Calculated properties

| crystal | space group | theory | result |
|---|---|---|---|
| SbP2O6F2 | P-3 | r2SCAN+rVV10 | electron mass m* in the basal (ab) plane 5.5 m0; me* along c 40 m0 |
| TlSnHF6 | P1, no. 1 | r2SCAN meta-GGA | effective electron mass at 16° to the a direction 0.79 m0; electron effective mass at 16° from c* 0.85 m0; me* at 5° from the (010) plane normal 0.95 m0 |
| PbCo2SbO6 | R3, no. 146 | r2SCAN+U | electron mass m* in the basal (ab) plane 7.2 m0; me* along c 9.3 m0 |
| Ac2(CN2)NCl | Cmmm, no. 65 | r2SCAN meta-GGA | me* along c 0.71 m0; electron effective mass me* along the a direction 0.76 m0; effective electron mass in the b direction 4.8 m0 |
| Li5CrBr8 | Cmmm | r2SCAN+U | me* along c 2.0 m0; electron effective mass me* along the a direction 2.3 m0 |
| Ba2InSe4 | P-1, no. 2 | r2SCAN+rVV10 | electron effective mass me* along the a direction 0.27 m0; me* (17° from [001]) 5.5 m0; me* at 17° from the (010) plane normal 7.5 m0 |
| AlTi2VO6 | P1, no. 1 | r2SCAN+U | electron m* at 10° relative to [011] 6.9 m0; electron m* at 10° relative to [11−1] 8.2 m0; electron m* at 14° relative to [1−11] 12 m0 |
| Cs2PaI4Cl2 | C2/m, no. 12 | r2SCAN+rVV10 | effective electron mass in the b direction 3.1 m0; effective electron mass at 3° to the a direction 40 m0 |
| Zn2(PO4)(OH) | P-1, no. 2 | r2SCAN meta-GGA | effective electron mass at 11° to the a direction 0.41 m0; me* at 11° from the (010) plane normal 0.43 m0; me* (11° from [001]) 0.46 m0 |
| C15H18ClNO | P-1 | r2SCAN+rVV10 | effective electron mass at 7° to the a direction 2.7 m0; me* (3° from [001]) 3.9 m0; me* at 2° from the (010) plane normal 40 m0 |
| Sr2Al6O11 | Pnnm, no. 58 | r2SCAN meta-GGA | me* along c 0.44 m0; electron effective mass me* along the a direction 0.44 m0; effective electron mass in the b direction 0.46 m0 |
| LiNi2P3O10 | P21/m, no. 11 | r2SCAN+U | electron m* at 3° relative to [10−1] 44 m0 |
| NiO2 | P63mc | r2SCAN+U+rVV10 | electron mass m* in the basal (ab) plane 0.78 m0; me* along c 1.2 m0 |
| NaLa2PaN4 | Fmm2, no. 42 | r2SCAN meta-GGA | me* along c 0.45 m0; electron effective mass me* along the a direction 0.47 m0; effective electron mass in the b direction 38 m0 |
| SbH3C2O4F6 | Cc, no. 9 | r2SCAN+rVV10 | electron effective mass at 3° from the normal to the bc plane 8.9 m0 |
| NaPbCrCl6 | P-31c, no. 163 | r2SCAN+U+rVV10 | electron mass m* in the basal (ab) plane 6.9 m0; me* along c 3.9 m0 |
| EuCuScS3 | Cmcm, no. 63 | r2SCAN meta-GGA | electron effective mass me* along the a direction 0.64 m0; me* along c 1.7 m0; effective electron mass in the b direction 1.9 m0 |
| BaSb2S4 | Cc | r2SCAN+rVV10 | effective electron mass in the b direction 0.75 m0; electron effective mass at 12° from the normal to the bc plane 0.89 m0; me* (12° from [001]) 1.2 m0 |
| SrAl2SiO6 | C2/c, no. 15 | r2SCAN meta-GGA | effective electron mass in the b direction 0.47 m0; effective electron mass m*e (⊥ to that direction) 0.46 m0 |
| Rb3Sc2Cl9 | R-3c | r2SCAN+rVV10 | electron mass m* in the basal (ab) plane 46 m0; me* along c 4.0 m0 |
| Na4H2O | Pbam, no. 55 | r2SCAN meta-GGA | me* along c 0.34 m0; electron effective mass me* along the a direction 0.72 m0; effective electron mass in the b direction 0.75 m0 |
| YbAl2As2O7 | R32, no. 155 | r2SCAN meta-GGA | electron mass m* in the basal (ab) plane 1.0 m0; me* along c 26 m0 |
| Rb4OBr2 | I4/mmm, no. 139 | r2SCAN+rVV10 | electron mass m* in the basal (ab) plane 0.40 m0; me* along c 0.45 m0 |
| BaBi7Ti6O24 | P1, no. 1 | r2SCAN meta-GGA | electron effective mass at 12° from the normal to the bc plane 1.5 m0; electron effective mass at 12° from the b axis 2.9 m0 |
| Sr2EuPaO6 | C2/m, no. 12 | r2SCAN meta-GGA | electron m* at 14° relative to [10−1] 8.0 m0; effective electron mass in the b direction 12 m0; electron m* at 21° relative to [101] 27 m0 |
| C10H5Ag2N3O4 | Cc, no. 9 | r2SCAN+rVV10 | electron m* at 21° relative to [101] 1.7 m0; effective electron mass in the b direction 2.5 m0; electron m* at 17° relative to [10−1] 14 m0 |
| Ba2TiS4 | Pnma, no. 62 | r2SCAN+rVV10 | electron effective mass me* along the a direction 0.86 m0; effective electron mass in the b direction 1.5 m0; me* along c 2.0 m0 |
| Cs3Ac2NpTe6 | C2/m, no. 12 | r2SCAN+rVV10 | effective electron mass at 5° to the a direction 0.44 m0; effective electron mass in the b direction 0.56 m0; electron effective mass at 5° from c* 0.67 m0 |
| C8H14B2F8N2 | P21/c | r2SCAN+rVV10 | effective electron mass in the b direction 12 m0; effective electron mass at 6° to the a direction 18 m0; electron effective mass at 6° from c* 38 m0 |
| Cs2SrPuO4 | P2/m, no. 10 | r2SCAN meta-GGA | electron m* at 9° relative to [10−1] 1.8 m0; electron m* at 2° relative to [101] 6.1 m0; effective electron mass in the b direction 6.4 m0 |
| RbNaCuBr4 | P-1, no. 2 | r2SCAN+rVV10 | electron effective mass me* along the a direction 0.80 m0; electron effective mass at 11° from c* 44 m0 |
| ZnIn4P4S | R3m, no. 160 | r2SCAN+rVV10 | electron mass m* in the basal (ab) plane 0.11 m0; me* along c 0.11 m0 |